* Ge-Ge bond breaking by HF in aqueous germanium etching (cluster model Ge(OH)₃-GeH₃), 3 further explicit waters, etchant at 1 mol/L, associative path: B3LYP-D4/C-PCM (remark: this method missed its lab check; ωB97M-V's barriers for Ge and SiGe are far above those from measured etch rates) Gibbs free energy at 25 °C of the upper point relative to the lower point (points taken from the ωB97M-V barrier) 168.2 kJ/mol
* gaseous Ta(OEt)5, name: pentaethoxotantalum: binary-encounter-Bethe (BEB) theory on Hartree-Fock orbitals with an ωB97M-V threshold (remark: not checked against measurements; Hartree-Fock's electronic state may differ from DFT's) k_iz (Maxwellian, T_e = 2 eV) 5.1e-16 m³/s, k_iz (Maxwellian, T_e = 3 eV) 4.9e-15 m³/s, k_iz (Maxwellian, T_e = 5 eV) 3.7e-14 m³/s, k_iz (Maxwellian, T_e = 10 eV) 2.2e-13 m³/s
* Si(OH)F₂-OSiH₃ cluster model of SiO₂ at the first transition state of silicon–oxygen bond scission by OH⁻ in water, 3 further explicit waters, etchant at 1 mol/L, associative path; at this point: Si-O forms and 2 H transfers: B3LYP-D4/C-PCM d(Si–O) for the bond to the leaving group 1.629 Å, imaginary frequency magnitude 194 1/cm, Si···O distance for the bond being formed 2.206 Å, attack angle relative to the bond to the leaving group 84 deg
* amorphous In-Ga-Zn-O (In:Ga:Zn = 2:1:2), O atom (bonded to 2 Ga and 1 Zn; 2.61 Å from the defect) at an O vacancy holding one H (charge +1; as H on metal; the missing O was bonded to 3 In and 1 Ga; nearest metals Ga at 1.9 Å, In at 2.2 Å, In at 2.4 Å, In at 2.5 Å and Ga at 3.4 Å): HSE06 on r2SCAN geometries (remark: such values missed their lab check; a learned potential made the glass) NQCC C_Q for ¹⁷O 4.36 MHz
* Nb + Lu system (two neutral atoms in free space), lowest electronic state found, relative to the separate atoms: scalar-relativistic LDA (remark: not checked against measurements) interaction energy at a separation of 0.35 Å 9770.4 eV, interaction energy at a separation of 0.4 Å 6687.3 eV, interaction energy at a separation of 0.45 Å 4698.1 eV, interaction energy at a separation of 0.5 Å 3321.1 eV, interaction energy at a separation of 0.6 Å 1724.8 eV, interaction energy at a separation of 0.7 Å 971.0 eV
* InAs (F-43m) at a substitutional Te doping level of 6.6×10²⁰ cm⁻³ (As-site dopant fraction x = 3.7%), periodic array of neutral dopants, at the undoped r2SCAN+rVV10 lattice, no spin-orbit coupling: TASK on r2SCAN geometries (remark: the same calculation in HSE06 missed its lab check) optical band gap widening of the undoped host with the same number of electrons in the rigid-band model 1.403 eV, optical effective mass for the same electron doping modeled by a rigid Fermi-level shift in the undoped host 0.264 mₑ, bare plasma frequency ω_p of the pristine host under rigid-band n-type doping to the same carrier density 1.85 eV
* zinc-blende InAs (space group F-43m), tin replacing indium (SnIn), charge +1, no free-carrier scattering, 1e20 defects/cm³: PBEsol (partly with r2SCAN force constants) + T-matrix and Boltzmann transport (remark: the same calculation in r2SCAN missed its lab check on dopants that give free carriers; the defect's scattering is probably a little low; the host's gap nearly or wholly closes in this functional) mean defect-induced phonon scattering rate at 0.5 THz 0.0075 ns⁻¹, mean defect-induced phonon scattering rate at 1 THz 0.39 ns⁻¹, mean defect-induced phonon scattering rate at 1.5 THz 18 ns⁻¹, mean defect-induced phonon scattering rate at 2 THz 17 ns⁻¹
* Gd-doped wurtzite GaN with Gd on 16.7% of cation sites, (0001) film at -1% biaxial strain, one quasi-random Ga40Gd8N48 cell, lowest unconstrained path found for polarization reversal in 48 formula units: HSE06 on r2SCAN+rVV10 geometries (remark: not checked against measurements) energy barrier for polarization reversal 90.3 meV per formula unit
* amorphous In-Ga-Zn oxide (In:Ga:Zn = 4:1:1), O atom (of a hydroxyl; neighbours In at 2.12 Å (which has 5 O), In at 2.21 Å (6 O), Zn at 2.36 Å (5 O); H at 0.984 Å; 0.98 Å from the defect) at interstitial H (charge +1; as a hydroxyl; nearest metals Ga at 2.5 Å, In at 2.5 Å, In at 2.5 Å, Zn at 2.7 Å and In at 3.3 Å): r²SCAN (remark: not checked against measurements; a learned potential made the glass; without the cell's charged background, about 0.2 eV higher per unit of positive charge; with the core hole its sign may differ) initial-state chemical shift of the O 1s binding energy from its mean in the defect-free film 1.24 eV, initial-state ΔBE(O 1s) vs. the same atom without the defect 1.56 eV
* the gas-phase dissociation MoCp2Me2 → MoCpMe2 + Cp: B2GP-PLYP-D3(BJ)//ωB97X-D3(BJ) (remark: not checked against measurements; a ground state's spin is unsure) energy required to break the bond at T = 0 K 4.21 eV
* Cu (space group Fm-3m), free-standing 3.1 nm thick (111) film, 15 atomic layers, with 9 F atoms/nm² adsorbed in an ordered layer on the top face: RPBE on rescaled r2SCAN geometries (remark: not checked against measurements) [E(slab + n F) − E(slab) − (n/2) E(F₂)]/n without ZPE -2.46 eV
* freestanding (11-20)-oriented film of wurtzite GaN (P63mc, 10 cation layers thick), with 3 H2O taken up on each face per 29 Å² cell: r2SCAN+rVV10 (remark: not checked against measurements; some molecules are loosely bound and turn easily; sensitive to the arrangement of H) avg. bond length of NH bound to 3 cations (lower-E_vac face) 1.94 Å, average Bader charge of NH bonded to 3 cations on the surface with the lower vacuum level -1.04 e, mean Bader charge of NH3 bound to no cations (at the face with the lower vacuum level) 0.04 e, mean bond distance from O to its 3 nearest-neighbor cations at the surface where the vacuum level is lower 1.89 Å, mean net Bader charge of O with 3 nearest-neighbor cations at the face with the lower E_vac -1.31 e, avg. bond length of OH bound to 1 cation (lower-E_vac face) 1.81 Å
* amorphous In-Ga-Zn-O (In:Ga:Zn = 5:1:3), O atom (bonded to 1 Ga and 2 Zn; 3.74 Å from the defect) at interstitial H (charge -1; as a hydroxyl; nearest metals Zn at 2.4 Å, Ga at 2.5 Å, In at 2.6 Å, In at 2.7 Å and In at 2.8 Å): HSE06 on r2SCAN geometries (remark: such values missed their lab check; a learned potential made the glass; metals trap two of the electrons, and in HSE06 such forms are almost never as stable as charge +1) NQCC C_Q for ¹⁷O 5.51 MHz
* c-Si, substitutional aluminum dopant (AlSi), charge -1, no free-carrier scattering, 1e20 defects/cm³: r2SCAN + T-matrix and Boltzmann transport (remark: this method missed its lab check on dopants that give free carriers) phononic thermal conductivity k_ph at 200 K 227 W m⁻¹ K⁻¹, phononic thermal conductivity k_ph at 400 K 98.8 W m⁻¹ K⁻¹, phononic thermal conductivity k_ph at 600 K 62.9 W m⁻¹ K⁻¹
* Σ61 (954)[-111] symmetric tilt grain boundary in fcc Ir: r²SCAN (remark: this method missed its lab check) specific grain boundary energy 1.529 J/m^2, excess volume per unit area 0.29 Å
* CH₃CH₂CHC/Mo(110): rev-vdW-DF2 (remark: some starts fell apart, so it may be short-lived) smallest bond length between C of the adsorbate and Mo of the surface 2.10 Å, smallest bond length between H of the adsorbate and Mo of the surface 2.11 Å, d_max(C-C) within the adsorbate 1.52 Å, d(C–H) in the adsorbate 1.15 Å